Simulation summary

HSE06 gives the complex formed by an interstitial lithium atom and a lanthanum dopant on a hafnium site in m-hafnia (charge +2, spin 1, about C1 symmetry, nucleus: O with 1 O at 2.10 Å and 4 Hf at 2.17 to 2.49 Å, 4.81 Å from the atom with the most spin) a p contribution to the site's PAW-sphere spin magnetisation of 0.397 electrons.
HSE06 gives a cobalt dopant on a zirconium site in monoclinic zirconium dioxide (charge -1, spin 2, about C1 symmetry, nucleus: Zr with 7 O at 2.05 to 2.29 Å, 3.82 Å from the atom with the most spin) (remark: hardly checked against measurements for such a metal; the isotropic part is numerically unsure by about 3 MHz; the isotropic part lacks core polarization) an A(⁹¹Zr) principal value (smallest in magnitude) of -4.58 MHz, a ⁹¹Zr hyperfine interaction tensor eigenvalue of second-largest magnitude of -4.64 MHz and a largest-magnitude principal value of the ⁹¹Zr hyperfine tensor of -6.74 MHz.
r2SCAN+rVV10//rev-vdW-DF2 gives the dissociation of adsorbed SiH3CH3 into adsorbed SiH2CH3 and H on Ni/Si-terminated NiSi(111) at a preadsorbed Si coverage of 2.6 nm⁻² (lateral cell area: 1.16 nm²) (remark: the same calculation in rev-vdW-DF2 missed its lab check on clean surfaces' barriers) an activation barrier relative to the adsorbed reactant of 0.28 eV, a reverse barrier referenced to the products adsorbed separately of 1.20 eV, an apparent activation barrier, referenced to the gas-phase reactant of -0.03 eV and a transition-state energy relative to that on the clean surface, both referenced to the gas phase of 0.27 eV.
ωB97M-V/SMD//B3LYP-D4 with no outer waters gives the Cu(C2H3O2)3²⁻ ion in water solution (distorted T-shaped, singlet, ligand bound by 3 carboxyl O; ligand, in any protonation state: acetate) a Cu IAO atomic charge of 0.67 e and a mean intrinsic atomic orbital charge per acetate ligand of -0.89 e.
B3LYP-D4/C-PCM gives the second intermediate in the aqueous cleavage of the Si-O bond of Si(OH)2-O in the ring Si(OH)2O(SiH2O)2 (a cluster model of strained SiO2) by H3PO4 with H3O⁺ (3 further explicit waters, etchant at 1 mol/L, its parts already together, associative path; at this point: adduct) a Si–O(leaving group) distance of 1.727 angstrom.
r2SCAN+rVV10 gives the ligand transfer F* + SiHCl(CH3)2 → Cl* + SiHF(CH3)2, which hands Cl to a top In atom (originally bonded to 6 F) on InF3(01-12) (A = 1.17 nm² per surface cell) (remark: this method missed its lab check on barriers; a more strongly bound state lies off this path) an E_a,overall (largest rise from any state to a later one, incl. desorption) of 0.49 eV.
r2SCAN+rVV10 on r2SCAN geometries predicts that an extra Ni atom in amorphous phosphosilicate with eight Si per P (charge state q = +1, electron chemical potential at midgap, average over the cells' most stable sites) (remark: not checked against measurements; the glass is a bond-switching model) has a solution energy relative to bulk Ni of 1.89 eV and an incorporation energy relative to an isolated Ni atom of -2.96 eV.
HSE06 gives Te on O's site in β-Ga2O3 (C2/m) (charge +1, spin 1/2, on the O site with 3 Ga at a mean 1.91 Å, about Cs symmetry, nucleus: Ga with 4 O at 1.82 to 1.89 Å, 3.12 Å from the atom with the most spin, mean of 2 alike) (remark: this charge is never the stable one; the isotropic part lacks core polarization) a ⁶⁹Ga principal hyperfine coupling constant (smallest in magnitude) of -26.3 MHz, a ⁶⁹Ga A-tensor eigenvalue of intermediate magnitude of -28.9 MHz and a principal value of A(⁶⁹Ga) with the greatest magnitude of -29.6 MHz.
LAK on r2SCAN geometries predicts that an O atom (bonded to 1 Ga and 2 Zn; 3.40 Å from the defect) at interstitial H (charge -1; as a hydroxyl; nearest metals Zn at 2.6 Å, In at 2.7 Å, In at 3.0 Å, In at 3.1 Å and In at 3.1 Å) in a-InGaZnO (In:Ga:Zn = 2:1:1) (remark: such values missed their lab check; a learned potential made the glass; metals trap two of the electrons, and in HSE06 such forms are almost never as stable as charge +1; includes a lasting rearrangement of the glass) has a nuclear quadrupole coupling constant C_Q of ¹⁷O of 4.98 MHz.
r2SCAN predicts that the complex formed by a sulfur dopant on a phosphorus site and a beryllium dopant on an indium site in cubic indium(III) phosphide (F-43m) (charge 0, C3v symmetry, local vibrational mode: the 5th highest of 6, mostly of atoms other than the defect's Be, 2-fold degenerate, in a phonon gap) (remark: its lab check passed, but had no case like this) has a harmonic frequency of 228 cm-1.
DD-RSH-CAM gives an interstitial tantalum atom in rhombohedral BTO (remark: the guest may have taken a host atom's site; this charge state isn't settled) a closest tantalum–oxygen distance, charge state +5 of 1.86 angstrom, a closest tantalum–oxygen distance, charge state +4 of 1.89 angstrom and a closest tantalum–oxygen distance, charge state +3 of 1.88 angstrom.
r2SCAN+rVV10 gives rutile TiO2 with 1 B for Ti and 1 F for O in 16 formula units (lowest arrangement found, stress-free, space group P1, the ideal rutile cell's axes a ≤ b) (remark: not checked against measurements; the rutile cell can't hold a distortion that may lower it) an a of 4.578 angstrom, a b of 4.618 angstrom, a c-axis lattice constant of 2.935 angstrom, a cell volume per formula unit of 31.03 Å^3 and a max. cell-angle deviation from 90° of 0.3 deg.
TASK gives an Al vacancy near the SiO2/polar-Al0.25Ga0.75N interfaces (IF 1, metal-face (0001) Al0.25Ga0.75N against SiO2, depth 3.1 Å in Al0.25Ga0.75N, NN: 4 N) (remark: one site in one model; one charge is only metastable; the defect moves or rebonds away from this site; not converged with the cell's size; an unsure charge correction; the same calculation in HSE06 missed its lab check) an ε(+4/+3) − E_VBM, Al0.25Ga0.75N of -0.78 eV.
transition-state theory on HSE06-D3(BJ)//r2SCAN+rVV10 predicts that the reaction O-Zr(C5H5)(NMe2)2* + O3 → O-Zr(C5H5)(NMe2)(NMeCH2-OOOH)* (oxidant's insertion; following O-H* + ZrCp(NMe2)3 → O-Zr(C5H5)(NMe2)2* + HNMe2; the grafted Zr is bonded to one O of the surface) on α-cristobalite SiO2(101) with 4.9 Q3 silanols (single Si-OH) per nm² (lateral cell area of 1.63 nm²) (remark: not checked against measurements; a higher saddle may lie on the way; a lower path may exist; one determinant describes ozone poorly) has a log10 r (r in s⁻¹ per free site), from the gas phase at 1 Torr and 100 °C of 4.1, a log10 r (r in s⁻¹ per free site), from the gas phase at 1 Torr and 200 °C of 3.4, a log10 r (r in s⁻¹ per free site), from the gas phase at 1 Torr and 300 °C of 3.0 and a log10 r (r in s⁻¹ per free site), from the gas phase at 1 Torr and 400 °C of 2.7.
rev-vdW-DF2 gives the elementary step AlFI2* + * → AlFI* + I* on NiAl(100) with Al termination (remark: this method puts whole depositions too far uphill) a ΔE_rxn (species adsorbed separately) of -0.16 eV.
HSE06 predicts that a lead dopant on a gallium site in ordered Ga0.25Al0.75P (P-43m) (atomically ordered alloy) (remark: spin-orbit coupling matters here, and is left out; this method missed its lab check) has a (+1/0) level relative to the valence band maximum of 1.76 eV, a (+1/0) level's depth below the conduction band minimum of 0.54 eV, a (0/-1) level relative to the valence band maximum of 2.12 eV and a (0/-1) level's depth below the conduction band minimum of 0.18 eV.
r2SCAN+rVV10 gives orthorhombic antipolar Hf0.5Zr0.5O2 (space group No. 61, Pbca) containing barium on 3.12% of its cation sites and charge-balancing oxygen vacancies on 1.56% of its O sites (ε_xx = ε_yy = -3% referred to the polar phase's (001) plane, this phase's own lowest-energy orientation, one SQS realization, Zr16Hf15BaO63) (remark: not checked against measurements) an energy referenced to the polar Pca21 film of -88.4 meV per formula unit.
ωB97X-D3(BJ) predicts that gaseous Sn(CH3O)3Cl has a net dipole moment of 0.56 D.
PBE0-D3(BJ)/SMD//B3LYP-D4 with no outer waters and a literature proton hydration energy predicts that the acid–base equilibrium [Bi(C2HO4)(H2O)6]²⁺ ⇌ H⁺ + [Bi(C2O4)(H2O)6]⁺ in aqueous medium (ligand, in any protonation state: oxalate) (remark: the same calculation in ωB97M-V/SMD missed its lab check; the method's mean absolute error on like measurements is 4.1 log units) has an acid dissociation constant (pKa) at 25 °C of -3.4.
r2SCAN ΔSCF on HSE06 geometries gives an O atom (bonded to 2 Si at 1.60 to 1.64 Å with an angle of 143°; 5.0 Å from the defect's centre; 1.1 Å into the amorphous SiO2 from the Si0.75Ge0.25/SiO2 interface at the channel's upper face) at a Si vacancy with added 3 H (charge -1; 3.2 Å into the Si0.75Ge0.25 from the Si0.75Ge0.25/SiO2 interface at the channel's upper face) in a stack of HfO2/SiO2 bilayer on (001)-oriented Si0.75Ge0.25 epitaxially strained to the Si lattice (remark: atoms' shifts narrowly missed their lab check; one small model of the interface; the alloy is an ordered stand-in) a ΔBE (O 1s, same atom, with defect minus without) of -0.23 eV.
r2SCAN+rVV10 gives wurtzite-type AlN with beryllium substituted on 12.5% and tin on 12.5% of the cation sites (zero stress, one Al36Be6Sn6N48 SQS supercell, coherent switching path through the planar layered-hexagonal structure) (remark: this method missed its lab check; real films switch at far lower fields) an intrinsic switching field from the maximum slope of the energy path, forward of 27.7 MV/cm and an intrinsic coercive field from the maximum slope of the switching path, backward of 28.0 MV/cm.
r2SCAN on HSE06 geometries gives F on O's site next to Mg on Al's site in θ-Al2O3 (C2/m) (charge -1, spin 1/2, on the O site with 3 Al at a mean 1.83 Å and the Al site with 6 O at a mean 1.93 Å, about C1 symmetry, nucleus: Al with 4 O at 1.74 to 1.84 Å, 2.63 Å from the atom with the most spin) (remark: this charge is never the stable one) a ²⁷Al quadrupolar coupling constant of -7.08 MHz and a net spin within the atom's Voronoi cell of 0.170 electrons.
rev-vdW-DF2 with spin-orbit coupling gives 6-layer MoS2 with AbA CaC AbA CaC AbA BcB stacking (site letters run upward through the stack, cations lowercase and anions uppercase) (remark: not checked against measurements) a theoretical VBM–CBM gap of 0.89 eV.
PBE0-D3(BJ)/SMD//B3LYP-D4 gives the aqueous cleavage of the Si-F bond of Si(SiH3)3-F (a cluster model of silicon after a halogen's etch) by water (1 further explicit water, in pure water, direct path with no adduct) (remark: this method missed its lab check) a ΔG of the reactant complex vs. separated reactants (25 °C) of 20.3 kJ mol⁻¹, a free energy of activation for Si–O bond formation with Si–F bond cleavage and 2 hydrogen transfers at 25 °C, measured from the isolated reactants of 97.3 kJ mol⁻¹ and a Gibbs free energy of the product complex relative to the separated reactants at 25 °C of 24.5 kJ mol⁻¹.